Calculated properties

When tetragonal V4CrSe4 [I4/m] is calculated with PBEsol, the computed E_gap is 0.0 eV. We ran HSE06 on monoclinic RbAlP [C2/m] (under uniaxial strain of +1.6% in the [010] direction, other dimensions fixed) and found that its computed E_gap is 1.1 eV. We ran HSE06 on SnZnGe2O6 [R3] (R3 order with 58% unlike pairs) and found that its computed E_gap is 1.8 eV. We ran r2SCAN on tetragonal CaPt2As [I-42d] (lattice parameters set to BaPt2As values) and found that its computed E_gap is 0.0 eV. We ran LAK on orthorhombic ordered LaCuAs0.75P0.25 [Imm2] and found that its computed E_gap is 0.0 eV. We ran r2SCAN-L on monoclinic Ba2SiO4 [P2_1/m] (biaxial ε_∥ = -3.6%, (100) plane) and found that its computed E_gap is 4.8 eV. We ran r2SCAN on tetragonal Pb4Bi2O [I4/mmm] and found that its computed E_gap is 0.0 eV. When rhombohedral PtCoNi2Si8 [R-3m] (at a pressure of 6 GPa) is calculated with HSE06, the computed E_gap is 0.0 eV. We ran LAK on orthorhombic Rb2PbS2 [Ibam] and found that its computed E_gap is 1.9 eV. We ran DD-r2SCANH on cubic KMnCl3 [Pm-3m] and found that its computed E_gap is 6.9 eV. When tetragonal UPdAs2 [P4/nmm] is calculated with HSE12s, the computed E_gap is 0.0 eV. When L12 TiAl3 [Pm-3m] is calculated with revTPSS, the computed E_gap is 0.0 eV. In experiments on TiAl3 (phase not stated), the band gap is 0 eV (metallic, no gap). We ran rev-vdW-DF2 on monoclinic HfNbSe2Te2 [C2/m] and found that its computed E_gap is 0.0 eV. We ran LDA on Sr2ScBiO6 [Fm-3m] and found that its computed E_gap is 2.3 eV. We ran HSE06 on trigonal Pd2Zn3 [P-3m1] and found that its computed E_gap is 0.0 eV. We ran r2SCAN+D4 on orthorhombic ordered Mg0.25Hg0.5Zn0.25O [Pmm2] and found that its computed E_gap is 0.0 eV.